a-InGaZnO4 (low density, 4.75 g/cc), Zn atom (bonded to 4 O at 1.88 to 2.34 Å), no defects, quench #8 by HSE06 on r2SCAN geometries (remark: such values missed their lab check; a learned potential made the glass; the sign means little, as η is near 1) -> C_Q(⁶⁷Zn) -38.3 MHz